Calculated properties

| crystal | system | method | remark | result |
|---|---|---|---|---|
| the reaction cyclo[CH2CH2CH2CH2CHCH]* → cyclo[CH2CH2CH2CHCHCH]* + H* on Al/Ru-terminated RuAl(110) | - | optB88-vdW//rev-vdW-DF2 | not checked against measurements | reaction energy with each species adsorbed separately -0.31 eV |
| the reaction Hf(MeCp)(NH3)* → Hf(NH3)* + (MeCp)* on Hf/N-terminated HfN(100) | - | RPBE//rev-vdW-DF2 | this method puts whole depositions too far uphill | reaction energy with each species adsorbed separately 0.97 eV |
| amorphous ZnSnO3 | reaction Zn-O + H2 → Zn-H + H-O of one molecule with one Zn-O bond, mean over 3 typical bonds | r2SCAN+rVV10 | this method missed its lab check on reaction energies; a learned potential made the glass; the search is unsure in glasses with a metal; reducing the cations instead may be far more favourable; at some sites the attacked bond doesn't fully break; at some sites the energy may include a settling of the glass | reaction energy ΔE referenced to the isolated molecule and the bare glass, negative if favorable 1.22 eV |
| the reaction CH3C(CH2)(CH3)NH2* → CH3C(CH)(CH3)NH2* + H* on W(110) | - | r2SCAN+rVV10//rev-vdW-DF2 | not checked against measurements | reaction energy with each species adsorbed separately -0.89 eV |
| elementary step Ta(CH₃O)₅(NH₂)* → Ta(CH₃O)₅(NH)* + H* on the N-terminated (10-11) surface of ε-phase TaN | - | r2SCAN+rVV10//rev-vdW-DF2 | this method puts whole depositions too far uphill | reaction energy with each species adsorbed separately -1.77 eV |
| the reaction Si3H8* → SiH3SiH2* + SiH3* on Si-terminated C54-TiSi2(111) precovered with 1.7 C6H6 per nm² | 1.82 nm² cell | optB88-vdW//rev-vdW-DF2 | not checked against measurements; a pose with a barely broken bond is lower; an adsorbed state may be short-lived; it may split as it lands | reaction energy with each species adsorbed separately -0.46 eV |
| dissociation of adsorbed CH₃N(CH₂)CH₂ into adsorbed CH₂NCH₂ and CH₃ on Al/Cu-terminated η2-CuAl(001) (axis setting b < c < a) | - | optB88-vdW//rev-vdW-DF2 | not checked against measurements | reaction energy with each species adsorbed separately -0.36 eV |
| Ir(CO)₃* → Ir(CO)₂* + CO* on Ir(100) | - | r2SCAN+rVV10//rev-vdW-DF2 | this method puts whole depositions too far uphill | reaction energy with each species adsorbed separately -0.27 eV |
| hydroxylated monoclinic HfO₂(001) surface bearing 7.6 bridging OH per nm² | reaction O-TaCl4* + H2O → O-TaCl3(OH)* + HCl (co-reactant's ligand exchange; following O-H* + TaCl5 → O-TaCl4* + HCl; the grafted Ta is bonded to two O of the surface), 1.06 nm² cell | RPBE//r2SCAN+rVV10 | not checked against measurements; other bonds change too | reaction energy with reactants and products at infinite separation 0.21 eV |
| (2×1)-reconstructed Si₀.₅Ge₀.₅(100) surface with each dimer atom terminated by one hydrogen atom | etch step (*Ge)2(*SiH)Ge• + F2(g) → (*Ge)2(*SiH)GeF + F(g) (the dangling bond taking F from F2), 1.22 nm² cell | HSE06-D3(BJ)//r2SCAN+rVV10 | not checked against measurements; one random arrangement of the alloy; other bonds change too | ΔE_rxn with reactants and products at infinite separation -3.24 eV; reaction energy from separated reactants to adsorbed products -6.61 eV; desorption energy E_des of the volatile product 3.37 eV |
| reaction iPr-dad* → CH3CH(CH3)NCHCNCH(CH3)CH3* + H* on Co/Si-terminated CoSi2(110) | iPr-dad: 1,4-diisopropyl-1,4-diazabutadiene | RPBE//rev-vdW-DF2 | not checked against measurements | reaction energy with each species adsorbed separately -0.34 eV |
| hydroxylated α-cristobalite SiO₂(101) (single silanols, 4.9 OH/nm²) | reaction O-Zr(NEtMe)3* + N2H4 → O-Zr(NEtMe)2(NHNH2)* + HNEtMe (co-reactant's ligand exchange; following O-H* + Zr(NEtMe)4 → O-Zr(NEtMe)3* + HNEtMe; the grafted Zr is bonded to one O and one OH of the surface), 1.63 nm² cell | RPBE//r2SCAN+rVV10 | not checked against measurements; other bonds change too | reaction energy with reactants and products at infinite separation -1.37 eV; reaction energy from isolated reactants to adsorbed products (before desorption) -0.40 eV |
| the reaction N2O* → NO* + N* on Rh(111) precovered with 6.0 Cl per nm² | 1.01 nm² cell | optB88-vdW//rev-vdW-DF2 | not checked against measurements | reaction energy with each species adsorbed separately -0.91 eV |
| the reaction Ni(tmeda)Cl* + Al(C2H5)3Cl* → Ni(tmeda)(C2H5)Cl* + Al(C2H5)2Cl* on Al-terminated NiAl(100) | tmeda: tetramethylethylenediamine | optB88-vdW//rev-vdW-DF2 | this method puts whole depositions too far uphill; a bond is so stretched that an adsorbate may be little more than its pieces; a pose with a barely broken bond is lower | reaction energy with each species adsorbed separately 1.72 eV |
| Si(110), with one H on each top Si atom | etch step H(g) → H (on the site's neighbour Si), with the surface's Si-Si parted (the first reaction of H• near the Si-Si chain bond of (*Si)(*SiH)2SiH), 1.25 nm² cell | r2SCAN+rVV10 | not checked against measurements | reaction energy ΔEr (product relative to isolated reactants) -0.94 eV |
| sp²-hybridized amorphous BN | reaction B-N + H2S → B-SH + H-N of one molecule with one B-N bond, at one 1.46 Å bond picked as typical, with the attacked B bonded to 3 N, and the leaving N to 3 B at angles of 121° and 129° to the bond | rev-vdW-DF2 on r2SCAN+rVV10 geometries | the same calculation in r2SCAN+rVV10 missed its lab check on reaction energies; the glass is a bond-switching model | reaction energy ΔE referenced to the isolated molecule and the bare glass, negative if favorable 0.43 eV |